r²SCAN run on AgYLa in Cmcm, No. 63 finished: spectral width of the hyperbolic regime = 0.00 eV, mean interband ε″ (800–2500 nm) = 36
r²SCAN run on BiGa4Ag in C2/m, No. 12 finished: density of states at the Fermi level with spin-orbit coupling = 0.31 per eV per atom
r²SCAN run on AuP2 in Cmmm, No. 65 finished: mean Bader charge on gold atoms = -0.07 e, mean Bader charge on phosphorus atoms = 0.03 e
r2SCAN+rVV10 run on C16H6F4N4 in P21/c finished: density of states effective mass for electrons = 6.8 m_0, effective density of states in the conduction band at 300 K = 4.4e+20 cm^-3, energy difference between the first and second conduction bands = 0.13 eV, hole effective mass = 4.8 m_0, hole DOS mass mdh = 4.5 m_0, hole effective density of states (Nv) at 300 K = 2.4e+20 cm^-3
r²SCAN run on In3Pd4Mg in I4/mmm, No. 139 finished: Bader volume averaged over Mg sites = 5.7 Å³, Bader volume averaged over Pd sites = 20.2 Å³, Bader volume averaged over In sites = 16.6 Å³
HSE run on WSI in F-43m, No. 216 finished: calculated lowest direct bandgap = 2.01 eV, calculated band-gap energy (incl. SOC) = 1.75 eV, calculated smallest same-k valence-to-conduction gap with SOC = 1.86 eV
r2SCAN+U run on NaTl2MoF6 in Fm-3m finished: conduction-band effective mass = 0.47 m_0
r2SCAN+rVV10 run on UK2Te2Se in C2/m, No. 12 finished: nearest-neighbour U–Se distance = 2.85 Å, nearest-neighbour U–Te distance = 3.08 Å, nearest-neighbour K–Se distance = 3.29 Å, nearest-neighbour K–Te distance = 3.38 Å